First-principles data

According to r2SCAN meta-GGA, BaAg6Se4 (P-6m2, hexagonal) has a lightness (L*) of 64, a CIELAB red-green coordinate a* of -1, a b* value of -1 and a C* value in CIELAB color space of 2.